PBE0-D3(BJ)/SMD//B3LYP-D4 with no outer waters run on aqueous conversion of [Cu(HPO4)(H2O)4] (square pyramidal, doublet, ligand bound by 1 phosphoryl O, protonated at phosphoryl O) to [Cu(HPO4)(H2O)3] (square pyramidal, doublet, ligand bound by 2 phosphoryl O, protonated at phosphoryl O), balanced by liquid water; ligand, in any protonation state: phosphate (remark: not checked against measurements) finished: ΔG° at 25 °C = 2.4 kJ/mol